SrH₄O₃ (space group Pmc2₁) by revPBE+D3(BJ) => conduction-band effective mass 0.49 m_0
Ba₂BiSbO₄Cl₂ (space group Amm2) by PBEsol => conduction-band effective mass 0.74 m_0
rhombohedral WS₂, 2D sheet, 1 layer by PBE+D3(BJ) => conduction-band effective mass 0.32 m_0
Ge₄SSeTe₂ (space group Pm), 2D sheet, 1 layer by r2SCAN (remark: doubtful) => conduction-band effective mass 0.27 m_0
MgZnGe₂O₆ (space group C2/c) by PBEsol => conduction-band effective mass 0.31 m_0
AlVC₂ (space group R3m) by PBEsol => conduction-band effective mass 0.67 m_0
Cu₂InGaO₄ (space group P3̄m1) by PBEsol => conduction-band effective mass 0.46 m_0
Li₄Mg₄As₃P (space group P4̄3m) by rev-vdW-DF2 => conduction-band effective mass 0.30 m_0
WMoSeTe₃ (space group Pm) by LDA (remark: doubtful) => conduction-band effective mass 0.51 m_0
K₄Ag₂AsP (space group Amm2) by PW91 => conduction-band effective mass 0.42 m_0
BaSrZrTiO₆ (space group F4̄3m) by r2SCAN => conduction-band effective mass 0.65 m_0
Ga₃BP₄ (space group P4̄3m) by r2SCAN => conduction-band effective mass 0.27 m_0
GaTe (space group R3m), 2D sheet, 2 layers by PBE+D3(BJ) => conduction-band effective mass 0.27 m_0
hexagonal GaS by LDA (remark: doubtful) => conduction-band effective mass 0.42 m_0
As₂SSe₂ (space group Cm) by PBE+D3(BJ) => conduction-band effective mass 0.16 m_0
MgZnGeSiN4 (space group P1) by PBE => conduction-band effective mass 0.27 m_0
WMoSe₄ (space group Pmmn), 2D sheet, 2 layers by GLLB-SC (remark: doubtful) => conduction-band effective mass 0.94 m_0
Cs₄HfZrIBr₁₁ (space group Cm) by PBE (remark: doubtful) => conduction-band effective mass 1.75 m_0
Hf₂SiGeO₈ (space group Immm) by PBEsol => conduction-band effective mass 0.40 m_0
Zn₆MoWN₈ (space group Pm) by rev-vdW-DF2 => conduction-band effective mass 1.44 m_0
LiO₄I (space group I4₁/a), 2D sheet, 1 layer by PBEsol+D3 => conduction-band effective mass 1.12 m_0
K₃NaTe₂O₆ (space group P3̄) by LDA => conduction-band effective mass 1.17 m_0
SnSi₃C₄ (space group P4̄3m) by PBE => conduction-band effective mass 0.56 m_0
Cd₅Hg₃SSeTe₆ (space group P1) by r2SCAN => conduction-band effective mass 0.04 m_0